DFT results

According to LDA, the (11-20) surface of GaAlAsSb (R3m) (8.4 Å film) (remark: doubtful: it includes the strain energy of another functional's geometry) has an E_surf of 0.69 J/m^2.

According to PBEsol, the (10-10) face of cobalt metal (Co) (P6/mmm) (thickness t = 11.2 Å) has an E_surf of 2.60 J/m^2. Experimentally, Co (Fm-3m) has a mean surface energy of 1.95 J/m² (solid-vapour, near melting point).

According to HSE06, the (11-20) face of MgZr2N (magnesium zirconium nitride) (R3m) (thickness t = 9.8 Å) (remark: doubtful: it includes the strain energy of another functional's geometry) has an E_surf of 1.69 J/m^2.

At the LDA level, the intermetallic MgIrAgIn (110) surface (F-43m) (thickness t = 9.1 Å) (remark: doubtful: it includes the strain energy of another functional's geometry) shows an E_surf of 1.25 J/m^2.

According to PBEsol, the (11-20) surface of LaAgPb (P63mc) (7.3 Å film) has an E_surf of 1.07 J/m^2.

According to r²SCAN+rVV10, the (100) surface of ScZr2Ni2 (P4/mbm) (10.9 Å film) has an E_surf of 1.98 J/m^2.

According to LDA, the intermetallic Y5Au4Al (101) surface (P4/mmm) (thickness t = 13.9 Å) (remark: doubtful: it includes the strain energy of another functional's geometry) has an E_surf of 1.72 J/m^2.

At the r2SCAN level, the (10-11) face of Hf2Zr3N4 (hafnium zirconium nitride) (P-3m1) (thickness t = 8.2 Å) shows an E_surf of 2.20 J/m^2.

According to HSE06, the intermetallic Au3AgSn3 (10-11) surface (R-3) (thickness t = 12.9 Å) (remark: doubtful: it includes the strain energy of another functional's geometry) has an E_surf of 0.51 J/m^2.

At the PBEsol level, the (110) surface of TaRu3Al2 (P4/mmm) (4.3 Å film) shows an E_surf of 2.67 J/m^2.

At the PBEsol level, the (110) surface of AgCu9 (P4/mmm) (3.7 Å film) shows an E_surf of 1.67 J/m^2.

At the HISS level, the intermetallic Ti2MoFe (110) surface (P4/mmm) (thickness t = 4.3 Å) (remark: doubtful: it includes the strain energy of another functional's geometry) shows an E_surf of 2.84 J/m^2.